Computed values

At the PBEsol level, ordered Ta$_{0.375}$Nb$_{0.625}$N in P3m1, #156 ((0001)-plane biaxial strain: -2.4%) shows a density of electronic states g(E) within roughly 0.4 eV on either side of the Fermi level of 0.091 states/eV per atom, an E$_{strain}$ of 32.44 meV atom⁻¹ and a mean biaxial stress (tension positive) of -20.87 GPa.